Compound, Method, Result
germanium selenide (100) (Pnma) on Bi4Te3(10-14) (R-3m), r²SCAN+rVV10, work of separation (WoS) 0.358 J/m^2; shortest interatomic distance across the interface 3.10 angstrom; interface dipole potential 0.110 eV
potassium bromide (100) (Fm-3m) on lithium hydride (100) (Fm-3m), r²SCAN+rVV10, work of separation (WoS) 0.223 J/m^2; shortest interatomic distance across the interface 2.79 angstrom; interface dipole potential -0.0163 eV
P-6m2 WC(10-11) on Pm-3m TiTc(111), r²SCAN+rVV10, work of separation (WoS) 5.48 J/m^2; shortest interatomic distance across the interface 2.06 angstrom; contact potential difference Φ(film) − Φ(substrate) -0.109 eV
magnesium diboride (0001) (P6/mmm) on Ti2AlC(0001) (P6_3/mmc), r²SCAN+rVV10, work of separation (WoS) 8.51 J/m^2; shortest interatomic distance across the interface 2.39 angstrom; contact potential difference Φ(film) − Φ(substrate) 1.21 eV